Simulation summary

- Zn6STe5 [Pm, #6], Al_Zn center (site 5 of 6), 1 in every 12 substituted: r2SCAN meta-GGA computed largest energy gap near the Fermi level 1.323 eV, computed E_LUMO − E_HOMO 0.000 eV
- macedonite (PbTiO3): HSE06 hybrid DFT computed largest energy gap near the Fermi level 3.209 eV, computed E_LUMO − E_HOMO 3.209 eV
- keatite (SiO2), Al_Si center (site 1 of 2), 1 in every 12 substituted: DFT (PBEsol) computed largest energy gap near the Fermi level 5.430 eV, computed E_LUMO − E_HOMO 0.000 eV; vs expt.: undoped SiO2 (α-quartz, P3121): band gap 8.9 eV
- Sr2AlGeAs [P-1, #2], neutral Ge_Al center, 30-atom simulation cell: HSE06 hybrid DFT computed largest energy gap near the Fermi level 0.285 eV, computed E_LUMO − E_HOMO 0.000 eV
- ScSbTe3 [Pnma]: DD-RSH-CAM computed largest energy gap near the Fermi level 1.140 eV, computed E_LUMO − E_HOMO 1.140 eV
- In3Ga2N5 [I-4m2, #119], Sc_In center (site 2 of 2), 1 in every 15 substituted: HSE06 hybrid DFT computed largest energy gap near the Fermi level 1.326 eV, computed E_LUMO − E_HOMO 1.326 eV
- HgO [C2/c, #15], Au_Hg center, 1 in every 18 substituted: rVV10 (remark: doubtful: it relaxed to a cell whose proportions differ from the given one's by over 8%) computed largest energy gap near the Fermi level 0.699 eV, computed E_LUMO − E_HOMO 0.000 eV; vs expt.: undoped HgO (montroydite, Pnma): band gap 1.9 eV
- In3GaAl4N8 [P3m1, #156]: DFT (PBEsol) computed largest energy gap near the Fermi level 0.324 eV, computed E_LUMO − E_HOMO 0.324 eV